compound, symmetry, method, K0 [GPa]
hexagonal ReW5C6, "P-62m, #189", r2SCAN, 412